{"compound": "amorphous HfAl2O5", "system": "one Kr atom", "method": "PBE0-D3(BJ) on r²SCAN+rVV10 geometries", "remark": "not checked against measurements; a learned potential made the glass; in some cells one of the path's saddles is unconfirmed, so the barrier may be too low, or a lower path may be missing, or counted from a lower form of the glass", "diffusion energy barrier ΔE_diff (top of the easiest pathway through the glass, with the lowest-energy site as zero), median value for 5 cells [eV]": 4.08}